DFT results

## tetragonal rutile tin(IV) oxide, platinum substituting for tin, charge state q = 0
DFT (PBEsol) results
Pt self-force constant along the softest principal axis: 36.3 eV/Å²
on-site force constant of Pt along the intermediate principal axis: 37.4 eV/Å²
on-site force constant of Pt along the stiffest direction: 49.9 eV/Å²

## β-trisilicon tetranitride, platinum substituting for silicon, relaxed off-site Pt configuration, -4 charge state
hybrid DFT (HSE06) results
Pt self-force constant along the softest principal axis: 8.7 eV/Å²
on-site force constant of Pt along the intermediate principal axis: 18.7 eV/Å²
on-site force constant of Pt along the stiffest direction: 37.2 eV/Å²

## 4H-carborundum (P6_3mc), platinum substituting for silicon, 4H, Si(h) site, charge state -1, 3 unpaired electrons
DFT (r2SCAN) results
Pt self-force constant along the softest principal axis: 14.8 eV/Å²
on-site force constant of Pt along the intermediate principal axis: 14.8 eV/Å²
on-site force constant of Pt along the stiffest direction: 15.0 eV/Å²

## gallium monoarsenide, platinum substituting for gallium, q = -1
hybrid DFT (HSE06) results
remark: rough, as its electronic state depends on the k-points; the force constants are rough
Pt self-force constant along the softest principal axis: 7.0 eV/Å²
on-site force constant of Pt along the intermediate principal axis: 13.4 eV/Å²
on-site force constant of Pt along the stiffest direction: 13.7 eV/Å²

## alpha-Al2O3 (R-3c), Pt on Al's site, charge +1
hybrid DFT (HSE06) results
Pt self-force constant along the softest principal axis: 52.9 eV/Å²
on-site force constant of Pt along the intermediate principal axis: 56.9 eV/Å²
on-site force constant of Pt along the stiffest direction: 56.9 eV/Å²

## elemental silicon, platinum interstitial, charge state q = 0
DFT (PBEsol) results
remark: from a small supercell, whose images affect the defect strongly; rough, as an atom is too loosely held to be harmonic; rough, as it relaxed to another structure than r2SCAN's; that move may be an artifact of one k-point; rough, as its distortion may be an artifact of one k-point
Pt self-force constant along the softest principal axis: 1.9 eV/Å²
on-site force constant of Pt along the intermediate principal axis: 10.3 eV/Å²
on-site force constant of Pt along the stiffest direction: 12.2 eV/Å²

## gallium mononitride, platinum substituting for gallium, charge q = 0, 2S = 3
hybrid DFT (HSE06) results
Pt self-force constant along the softest principal axis: 10.9 eV/Å²
on-site force constant of Pt along the intermediate principal axis: 10.9 eV/Å²
on-site force constant of Pt along the stiffest direction: 11.7 eV/Å²